Compound & Space group & Theory & Enthalpy of formation [eV atom⁻¹] \\
\hline
AgGaSeS & P32 & GGA-PBE & -0.40 \\